Within r2SCAN, a (105)-oriented tetragonal MnCo2 surface (No. 139) is found to have a WF of 4.2 eV.
Within r2SCAN, the (111) surface of MnGa3 (P42/mnm) is found to have a WF of 4.2 eV.